Computed values

An O atom (bonded to 3 Ga at 1.86 to 1.92 Å) in amorphous Ga-Zn-O with Ga:Zn = 1:1 (defect-free, quenched sample 6) was studied in LAK on r2SCAN geometries (remark: such values missed their lab check; a learned potential made the glass), where its quadrupole coupling C_Q of ¹⁷O equals 5.21 MHz.